Task: estimate the r2SCAN result for COS [R3m] (remark: signs depend on the cell's orientation).
Answer: SHG coefficient d$_{31}$ 0.63 pm/V, SHG coefficient d$_{22}$ 0.54 pm/V and SHG coefficient d$_{33}$ -0.34 pm/V